Computed values

low-density non-crystalline InGaZnO4 (mass density 4.75 g/cm³), O atom (bonded to 2 In and 1 Ga; 3.45 Å from the defect) at an O vacancy (charge 0; the missing O was bonded to 3 In and 1 Ga; nearest metals In at 2.0 Å, Ga at 2.0 Å, In at 2.2 Å, In at 2.5 Å and Zn at 3.5 Å); LAK on r²SCAN geometries (remark: such values missed their lab check; a learned potential made the glass); quadrupole coupling C_Q of ¹⁷O 3.74 MHz